DFT results

compound & space group & theory & calculated lowest direct bandgap [eV] & calculated energy gap including spin-orbit interaction [eV] & calculated minimum direct band gap with spin-orbit coupling [eV] \\
\hline
BaHg$_2$ZnF$_8$ & P2/m & HSE06 & 3.84 & 3.58 & 3.75 \\